Within transition-state theory on r2SCAN+rVV10 (no better than guessing on published processes), the initial uptake of RuO4 after the inhibitor butylphosphonic acid (100 Pa; a full layer wherever it stays) on Ru(0001) (bare) versus SiOCH, represented by methylated amorphous SiO2 with 2.8 Si–CH3 and 1.4 OH per nm² (10 Pa precursor partial pressure) (remark: this method missed its lab check on sticking probabilities; first steps on ideal surfaces, not a film's selectivity; one patch of a glass that a learned potential made; the slab may have a lower form; this approach missed its lab check on selectivity; uptake on Ru(0001) may be too low; uptake on SiOCH may be too low) is found to have a log10[uptake rate on Ru(0001) / uptake rate on SiOCH] at 250 °C of 2.0.